DFT results

tetragonal AlTaO$_{4}$ (aluminum orthotantalate) (P$\bar{4}$2$_{1}$m, tetragonal) by r2SCAN → static ε$_{r}$ 27.3
rhombohedral Ag$_{3}$S$_{8}$ (R$\bar{3}$, rhombohedral) by r2SCAN, from the optical spectrum → free-carrier plasma energy 4.15 eV
tetragonal TiTe (titanium(II) telluride) (P4/nmm, tetragonal) by linear response in PBEsol → electron-phonon coupling parameter λ$_{el}$-ph 0.31
trigonal NbTa$_{2}$S$_{3}$Cl$_{3}$ (P3m1, trigonal) by vdW-DF-cx → heat of formation -1.31 eV per atom
rhombohedral HoTlS$_{2}$ (R$\bar{3}$m, rhombohedral), temperature: 300, carriers: holes, doping: 19 by phonons at Γ and the response to a field (PBEsol) → static dielectric constant used in AMSET 23.8, effective PO phonon energy ħω_PO 26 meV
tetragonal ZnCuAsSe$_{4}$ (I$\bar{4}$, tetragonal) by r2SCAN → cell volume per atom 23.1 Å³/atom
tetragonal BaH$_{2}$ (barium dihydride) (P4$_{2}$/mnm, tetragonal) by time-dependent LDA → main EELS peak energy (TDDFT) 24.1 eV
tetragonal Cs$_{3}$AsO$_{4}$ (caesium arsenate) (I$\bar{4}$2m, tetragonal), gap: HSE06, wavelength: 589, thickness: 500 by r2SCAN with independent particles and HSE06's gap, at long wavelengths → index of refraction n(λ → ∞) at the independent-particle level 1.66, IPA birefringence Δn(0) in the static limit 0.003
hexagonal Re$_{2}$O$_{5}$ (dirhenium pentoxide) (P6/mmm, hexagonal) by r2SCAN → magnetic moment per atom 0.00 μB per atom
cubic Pt$_{2}$Ra (Fd$\bar{3}$m, cubic) by r2SCAN → α$_{sol}$ (flat surface) 49 %, plasmonic figure of merit −ε′/ε″ at 633 nm 0.00, reflectivity R(λ = 633 nm) 54 %, T$_{vis}$ (daylight, 10 nm thick film) 20 %, variation of reflectance R with polarisation at 633 nm 0 points, median-to-maximum ratio of the plasma frequencies along the three principal axes 1
trigonal ScSiTe$_{3}$ (P$\bar{3}$1m, trigonal) by HSE06 → calculated smallest direct band-gap energy E$_{g}$,dir 1.67 eV
tetragonal Sn$_{2}$Ac$_{2}$RaGeO$_{10}$ (P4/mmm, tetragonal) by a calculation of effective masses (r2SCAN on HSE06's structure, without spin-orbit coupling) → hole effective mass in the lightest direction 1.34 m0, vertical energy spacing from the valence band edge to the next band below 0.00 eV, minimum interband spacing to the next-higher band over near-edge electron states 0.81 eV, closest approach in energy of the top valence band to the next lower band around the VBM 0.00 eV
rhombohedral BiFrF$_{6}$ (R$\bar{3}$, rhombohedral) by PBEsol → cell volume per atom 20.2 Å³/atom
orthorhombic TaNaB$_{2}$O$_{6}$ (Pmn2$_{1}$, orthorhombic) by r2SCAN → density ρ 4.06 g/cc, ΔE vs. competing phases 43 meV atom⁻¹, cohesive energy of the solid 6.56 eV per atom
ZrSnS4 (P-3m1) by r2SCAN+rVV10 → wavenumber of the lowest optical phonon at the Γ point 28 cm^-1, maximum phonon frequency ω$_{max}$ at Γ (with NAC) 360 cm^-1
monoclinic GeS$_{2}$H$_{2}$ (P2$_{1}$, monoclinic) by r2SCAN → cell volume per atom 20.9 Å³/atom
orthorhombic ZnBa$_{2}$O$_{3}$ (Cmcm, orthorhombic) by r2SCAN (remark: without LO-TO splitting) → maximum zone-center phonon frequency (no LO-TO splitting) 644 cm^-1
orthorhombic Bi$_{2}$O$_{5}$B (Cmc2$_{1}$, orthorhombic) by r2SCAN → density ρ 8.25 g/cc, ΔE vs. competing phases 77 meV atom⁻¹, cohesive energy of the solid 4.70 eV per atom, density of states at the Fermi level 0.28 per eV per atom
monoclinic SrLiB$_{3}$S$_{6}$ (Cc, monoclinic) by r2SCAN → calculated Kane parameter E$_{p}$ for the transition across the lowest direct bandgap 0.05 eV
WMo2Se4S2 (P3m1) by HSE06 → calculated energy band gap 0.92 eV
rhombohedral Sn$_{3}$Ho$_{4}$S$_{12}$ (R3c, rhombohedral) by r2SCAN+rVV10 (remark: 4f levels left out) → calculated energy band gap 1.86 eV
monoclinic GaSrLiN$_{2}$ (P2$_{1}$/c, monoclinic) by an optimally tuned hybrid (PBE-based) → tuned fraction of short-range exact exchange 17.9 %, quadratic spread of the Wannier function used to tune the functional 1.95 Å²
monoclinic BeCaB$_{2}$O$_{5}$ (C2, monoclinic) by r2SCAN+rVV10 → heat of formation -2.90 eV per atom
TlBiS2 (R-3m) by r2SCAN+rVV10 → wavenumber of the lowest optical phonon at the Γ point 42 cm^-1, maximum phonon frequency ω$_{max}$ at Γ (with NAC) 246 cm^-1